First-principles data

At the DFT-PBEsol level, Pb9SnBi2 (P4/mmm, no. 123) (at the lattice parameters of In9SnBi2) shows a mean nearest-neighbor separation of 3.226 Å and a Pb-site bond length averaged over the 12 nearest neighbours of 3.371 Å. At the DFT-r2SCAN level, Cu2SiSe2S (Cmc21) shows a conduction-band effective mass of 0.18 m_e. According to DFT-r2SCAN, Sr2SnH8 (C2/m, no. 12) has a computed E_g of 2.62 eV. According to DFT-r2SCAN, TaWIr6 (P-6m2, no. 187) has a density of 21.44 g cm⁻³, a mean nearest-neighbor separation of 2.724 Å, an a of 5.537 Å, a c lattice constant of 4.428 Å and a W-site bond length averaged over the 12 nearest neighbours of 2.749 Å.